First-principles data

We ran r2SCAN on SnGaAg$_2$ (P$\bar{6}$m2) and found that its average DOS within approximately ±0.2 eV of the Fermi level is 0.361 states/eV per atom. When a (0001)-oriented Zn$_3$Mn surface (P6$_3$/mmc) (thickness t = 8.7 Å) is calculated with AM05 (remark: doubtful), the average DOS within approximately ±0.2 eV of the Fermi level is 0.450 states/eV per atom and the spin polarization near the Fermi level is -5.55 %. We ran PBE on a (10$\bar{1}$0)-oriented surface of hafnium(III) nitride (HfN) (P6$_3$/mmc) (thickness t = 10.9 Å) and found that its average DOS within approximately ±0.2 eV of the Fermi level is 0.389 states/eV per atom. When ScTaMnCo (P4mm) is calculated with r2SCAN, the average DOS within approximately ±0.2 eV of the Fermi level is 0.358 states/eV per atom and the mean carrier speed at the Fermi energy is 2.884 10⁵ m/s. We ran PBE on a (100)-oriented WHf surface (Cmmm) (thickness t = 8.3 Å) and found that its average DOS within approximately ±0.2 eV of the Fermi level is 1.229 states/eV per atom. We ran PBEsol on AlInAsSb (R3m) (remark: doubtful) and found that its average DOS within approximately ±0.2 eV of the Fermi level is 0.035 states/eV per atom. We ran r2SCAN on a (010)-oriented marcasite iron ditelluride surface (thickness t = 15.6 Å) (remark: doubtful) and found that its average DOS within approximately ±0.2 eV of the Fermi level is 0.358 states/eV per atom. When the (010) surface of Ni2GeSi (Pmc21) (17.3 Å film) is calculated with PBE, the average DOS within approximately ±0.2 eV of the Fermi level is 0.442 states/eV per atom.